Formula, Space group, Method, Compression modulus [GPa]
LaSi2Ge3, No. 44, PET-OMAD-S (machine-learned potential), 77
Sc5InYN7, R3m, PBEsol, 200
HfZrN2, P4/mmm, PBEsol, 277
CrMoSi3C5, R3m, PET-OMat-S (machine-learned potential), 188
In2AuAg3Y2, No. 115, PBEsol, 94
Cd3AgLa2, No. 187, PET-OMAD-S (machine-learned potential), 54
Ge6S2Te3Se, Cm, PET-MAD-S 1.6 (machine-learned potential), 29
In2YS3, No. 164, HSE06, 48
CaY4Ba, No. 123, PBEsol, 27
Co2CsP2, No. 139, PET-OMat-S (machine-learned potential), 51
Ge5S2Te3, Cm, LDA, 48
InScN2, No. 141, PBEsol, 194
SnZnCu2Se3Te, No. 8, PBEsol, 63
Pb2K2Se3, No. 12, PET-OMat-S (machine-learned potential), 16
Al2GaZr, No. 139, HSE06, 110
Sn2La6ON, No. 225, HSE06, 75
PbSi2Ge, No. 8, PBEsol, 59
SnInMg2Sr, No. 107, HSE06, 41
Ru3HfTaTi, No. 156, PET-MAD-S 1.6 (machine-learned potential), 163
Pt7CuGe2, No. 8, PBEsol, 212
La2AgAl7, P4mm, PET-OMAD-S (machine-learned potential), 71
V3NbCo4, No. 139, PET-OMat-S (machine-learned potential), 209
ZnCd3Te4, No. 156, HISS, 44
CdHgSSe, No. 160, PBEsol, 56